Computed values

Calculations on the gas-phase dissociation HfCl(NH2)3 → HfCl(NH2)2 + NH2 with CCSD(T)//ωB97X-D3(BJ) (remark: not checked against measurements) yield a bond dissociation energy at 0 K of 4.59 eV. With CCSD(T)//ωB97X-D3(BJ), we obtain for the splitting of a free GeH2(OH) molecule into neutral GeH(OH) and H fragments (remark: not checked against measurements) a bond dissociation energy at 0 K of 1.78 eV. Calculations on the gas-phase dissociation BCl2(NHtBu) → BCl2 + NHtBu with B2GP-PLYP-D3(BJ)//ωB97X-D3(BJ) (remark: not checked against measurements) yield a bond dissociation energy at 0 K of 5.54 eV. Calculations on the loss of one Mg atom from Mg(OAc) to give OAc in the gas phase with r2SCAN-D4//ωB97X-D3(BJ) (remark: not checked against measurements) yield a bond dissociation energy at 0 K of 3.58 eV. Calculations on the gas-phase dissociation ZrEtCl3 → ZrEtCl2 + Cl with B2GP-PLYP-D3(BJ)//ωB97X-D3(BJ) (remark: not checked against measurements) yield a bond dissociation energy at 0 K of 5.15 eV. Calculations on the gas-phase dissociation HfCl4(NCMe) → HfCl3(NCMe) + Cl (NCMe: acetonitrile) with ωB97M-V//ωB97X-D3(BJ) (remark: not checked against measurements) yield a bond dissociation energy at 0 K of 4.76 eV. Calculations on the gas-phase dissociation HfEtCl3 → HfCl3 + C2H5 with r2SCAN-D4//ωB97X-D3(BJ) (remark: not checked against measurements) yield a bond dissociation energy at 0 K of 2.97 eV. Calculations on vapor-phase W(CF3)F5 splitting into neutral WF5 and CF3 fragments with B2GP-PLYP-D3(BJ)//ωB97X-D3(BJ) (remark: not checked against measurements) yield a bond dissociation energy at 0 K of 1.74 eV.